DFT results

r2SCAN+rVV10 run on free-standing (111)-cut slab of CaF₂-type CeO2 (Fm-3m) containing 6 cation planes, 1×2 cell, bare, doped with 2 Y for Ce and 1 O vacancy per 102 Å² cell, dopants in the second cation layer (remark: not checked against measurements) finished: average effective coordination number of Y = 7.4, average length of the bonds formed by yttrium = 2.345 angstrom, avg. Y partial charge (Bader) = 2.25 e, minimum distance between yttrium atoms = 3.80 angstrom, distance from the O vacancy to the nearest Y atom = 2.49 angstrom, average change in host bond vectors far from the dopant sites = 0.00 angstrom